Simulation summary

* Pt2Cu3La (P6/mmm), -1.6% uniaxial strain along [1-100]: DFT-r2SCAN average volume per atom 16.8 A^3/atom
* NbZrSrBaO6 (P4mm), +2.4% biaxial strain in the (100) plane, other dimensions held: PET-OMAD-S (machine-learned potential) elastic strain energy 19.02 meV per atom, average in-plane stress (σ_xx + σ_yy)/2 (tensile > 0) 8.612 GPa
* ilmenite-type lithium metaarsenate: r²SCAN+D4 hole conductivity effective mass (directional harmonic mean) 2.843 m₀
* Al2Cu3Ni3 (P-4m2): EAM (force field) shear modulus (VRH average) 24.64 GPa, Young's modulus (Voigt–Reuss–Hill average) 65.33 GPa, C11 75.92 GPa, C12 50.32 GPa, C13 57.87 GPa, C33 81.22 GPa
* Al2PAs (Cm): HSEsol calculated direct band gap 2.364 eV
* MoHfSr3O7 (I4mm): DFT-r2SCAN (remark: doubtful: it includes the strain energy of another functional's geometry) ΔH_f -3.16 eV/atom
* ZrHfSrEuO6 (F-43m): DFT-r2SCAN net magnetic moment μ 0.70 Bohr magnetons per atom
* W4GeSi7 (Pm), +0.8% biaxial strain in the (001) plane: DFT-PBE average volume per atom 14.1 A^3/atom
* BaAl2ZrO6 (R32): SevenNet-l3i5 (machine-learned potential) ΔH_f -2.83 eV/atom
* Au2InGaO4 (C2/m): vdW-DF electronic density of states near the Fermi level (within about 0.2 eV) 0.107 states/eV per atom
* cesium bismuthide (Fm-3m), at 2 GPa: DFT (LDA) average volume per atom 40.2 A^3/atom
* orthorhombic zirconium ruthenium phosphide, +0.5% uniaxial strain along [001]: DFT-r2SCAN electronic density of states near the Fermi level (within about 0.4 eV) 0.522 states/eV per atom, elastic strain energy 0.363 meV per atom, uniaxial tensile stress (negative in compression) 1.393 GPa
* NaLiNb2O6 (R3): DFT-PBEsol lowest ω_opt(Γ) (< 0 if imaginary) 125.8 1/cm, ⟨ε_∞⟩ 5.365, orientationally averaged refractive index in the long-wavelength limit 2.316, double refraction (n_e − n_o) -0.058
* NiPdCo (P3m1), -3% biaxial strain in the (11-20) plane: DFT-PBE strain component in the direction normal to (11-20) 2.979 %
* Cs2Mn3SiF12 (R-3m): DFT-r2SCAN net magnetic moment μ 0.28 Bohr magnetons per atom
* defect chalcopyrite Al2HgTe4, at 4 GPa: DFT-PBE CBM effective mass 0.26 m₀